Computed values

cubic Ca3MgSi4O12 (space group Ia-3)
functional: r2SCAN meta-GGA
volume per atom: 10.4 Å³ per atom

monoclinic K2Cu2PtS4 (space group C2/m)
functional: r2SCAN meta-GGA
volume per atom: 19.9 Å³ per atom

orthorhombic LaThB4C2 (space group Pbam)
functional: r2SCAN meta-GGA
volume per atom: 12.2 Å³ per atom

monoclinic HgIn4Te7 (space group C2)
functional: r²SCAN+rVV10
volume per atom: 35.5 Å³ per atom

CsTaMo3Se6S2 (space group P-6m2)
functional: r²SCAN+rVV10
volume per atom: 27.4 Å³ per atom

monoclinic RhPtP4 (space group P21/c)
functional: r2SCAN meta-GGA
volume per atom: 15.4 Å³ per atom

orthorhombic Pt5Si3 (space group Pbam)
functional: r2SCAN meta-GGA
volume per atom: 15.1 Å³ per atom

tetragonal Li2Ba3H4OCl2 (space group I4/mmm)
functional: r2SCAN meta-GGA
volume per atom: 17.9 Å³ per atom